DFT results

Ni2AuZn4 [I4/mmm]; r²SCAN; unscreened free-electron (Drude) plasma energy 5.66 eV; minimum Drude plasma frequency over polarization directions 4.20 eV; energy of the lowest-lying plasmon 12.31 eV; plasmonic quality factor −ε_1/ε_2 at 633 nm 0.61; fraction of incident sunlight absorbed by an opaque specimen 31 %; T_vis of a 10 nm film 31 %
Co2TiIn [P4/mmm]; r²SCAN; unscreened free-electron (Drude) plasma energy 3.57 eV; minimum Drude plasma frequency over polarization directions 2.23 eV; energy of the lowest-lying plasmon 14.00 eV; fraction of incident sunlight absorbed by an opaque specimen 49 %; T_vis of a 10 nm film 20 %; width of the energy range where the principal components of Re ε differ in sign 0.07 eV
Sr5InAl8 [R-3m]; r²SCAN; unscreened free-electron (Drude) plasma energy 3.03 eV; minimum Drude plasma frequency over polarization directions 1.95 eV; energy of the lowest-lying plasmon 11.91 eV; fraction of incident sunlight absorbed by an opaque specimen 41 %; T_vis of a 10 nm film 20 %; width of the energy range where the principal components of Re ε differ in sign 0.00 eV
Ca2Pt3AgSn4 [P-4m2, tetragonal]; r²SCAN; unscreened free-electron (Drude) plasma energy 4.79 eV; minimum Drude plasma frequency over polarization directions 3.20 eV; energy of the lowest-lying plasmon 12.42 eV; plasmonic quality factor −ε_1/ε_2 at 633 nm 0.69; fraction of incident sunlight absorbed by an opaque specimen 36 %; T_vis of a 10 nm film 39 %
Ca4Pd3Ga [Pmm2]; r²SCAN; unscreened free-electron (Drude) plasma energy 3.26 eV; minimum Drude plasma frequency over polarization directions 2.11 eV; energy of the lowest-lying plasmon 8.15 eV; plasmonic quality factor −ε_1/ε_2 at 633 nm 0.47; fraction of incident sunlight absorbed by an opaque specimen 40 %; T_vis of a 10 nm film 37 %
Zr2Ag [I4/mmm, tetragonal]; r²SCAN; unscreened free-electron (Drude) plasma energy 3.86 eV; minimum Drude plasma frequency over polarization directions 3.74 eV; energy of the lowest-lying plasmon 12.97 eV; plasmonic quality factor −ε_1/ε_2 at 633 nm 0.00; fraction of incident sunlight absorbed by an opaque specimen 41 %; T_vis of a 10 nm film 18 %
Ca3PdPt6B2 [R-3m]; r²SCAN; unscreened free-electron (Drude) plasma energy 3.30 eV; minimum Drude plasma frequency over polarization directions 2.86 eV; plasmonic quality factor −ε_1/ε_2 at 633 nm 0.52; fraction of incident sunlight absorbed by an opaque specimen 39 %; T_vis of a 10 nm film 30 %; width of the energy range where the principal components of Re ε differ in sign 0.00 eV
Sc4InSnC2 [P-6m2, hexagonal]; r²SCAN; unscreened free-electron (Drude) plasma energy 4.30 eV; minimum Drude plasma frequency over polarization directions 0.35 eV; energy of the lowest-lying plasmon 13.01 eV; plasmonic quality factor −ε_1/ε_2 at 633 nm 0.09; fraction of incident sunlight absorbed by an opaque specimen 47 %; T_vis of a 10 nm film 37 %
Cs2PaW3O12 [R-3m, rhombohedral]; r²SCAN; unscreened free-electron (Drude) plasma energy 1.82 eV; minimum Drude plasma frequency over polarization directions 1.70 eV; energy of the lowest-lying plasmon 0.97 eV; extent of the optically clear region above the plasmon energy 2.58 eV; fraction of incident sunlight absorbed by an opaque specimen 82 %; T_vis of a 10 nm film 95 %
palladium triphosphide [Im-3, cubic]; r²SCAN; unscreened free-electron (Drude) plasma energy 2.51 eV; fraction of incident sunlight absorbed by an opaque specimen 49 %; T_vis of a 10 nm film 17 %; average interband contribution to Im(ε) in the 800–2500 nm range 21
SrZn2Bi2 [I4/mmm, tetragonal]; r²SCAN+rVV10; unscreened free-electron (Drude) plasma energy 6.01 eV; minimum Drude plasma frequency over polarization directions 1.45 eV; energy of the lowest-lying plasmon 11.80 eV; fraction of incident sunlight absorbed by an opaque specimen 39 %; T_vis of a 10 nm film 22 %; width of the energy range where the principal components of Re ε differ in sign 1.08 eV
CaLaMgSn [F-43m, cubic]; r²SCAN; unscreened free-electron (Drude) plasma energy 3.66 eV; energy of the lowest-lying plasmon 11.35 eV; fraction of incident sunlight absorbed by an opaque specimen 45 %; T_vis of a 10 nm film 19 %; average interband contribution to Im(ε) in the 800–2500 nm range 20
Ca3Au2Ge3 [Cmcm, orthorhombic]; r²SCAN; unscreened free-electron (Drude) plasma energy 3.32 eV; minimum Drude plasma frequency over polarization directions 2.56 eV; energy of the lowest-lying plasmon 13.18 eV; fraction of incident sunlight absorbed by an opaque specimen 52 %; T_vis of a 10 nm film 25 %; width of the energy range where the principal components of Re ε differ in sign 0.00 eV
SrCaGaAl [Amm2]; r²SCAN; unscreened free-electron (Drude) plasma energy 3.24 eV; minimum Drude plasma frequency over polarization directions 2.62 eV; energy of the lowest-lying plasmon 10.77 eV; plasmonic quality factor −ε_1/ε_2 at 633 nm 0.09; fraction of incident sunlight absorbed by an opaque specimen 50 %; T_vis of a 10 nm film 38 %
La4Rh2Zn5 [P2/m, monoclinic]; r²SCAN; unscreened free-electron (Drude) plasma energy 3.34 eV; minimum Drude plasma frequency over polarization directions 2.66 eV; energy of the lowest-lying plasmon 12.20 eV; plasmonic quality factor −ε_1/ε_2 at 633 nm 0.43; fraction of incident sunlight absorbed by an opaque specimen 37 %; T_vis of a 10 nm film 29 %
hexagonal Fe3Sn; r²SCAN; unscreened free-electron (Drude) plasma energy 5.22 eV; minimum Drude plasma frequency over polarization directions 5.02 eV; energy of the lowest-lying plasmon 16.35 eV; fraction of incident sunlight absorbed by an opaque specimen 40 %; T_vis of a 10 nm film 24 %; width of the energy range where the principal components of Re ε differ in sign 0.00 eV